Simulation summary

Q: What does HSE06 hybrid DFT give for interstitial C near the interface of nitrided SiO2 on the polar faces of 4H-SiC (0.4 Å into the 4H-SiC from interface 1, the Si face, (0001), of 4H-SiC against nitrided SiO2, bonded to 4 Si at charge +2, bonded to 4 Si at charge -2) (remark: one site in one model; the defect moves or rebonds away from this site; this method missed its lab check; includes rebonding)?
A: The vertical transition level for charge 0 to -1 above the VBM of 4H-SiC is 2.96 eV, the lattice relaxation energy following the vertical 0 → -1 transition is 0.80 eV, the vertical transition level for charge -1 to 0 above the VBM of 4H-SiC is 1.58 eV, the lattice relaxation energy following the vertical -1 → 0 transition is 0.58 eV and the ΔQ between the relaxed geometries of charge states 0 and -1 is 1.8 amu^½ Å.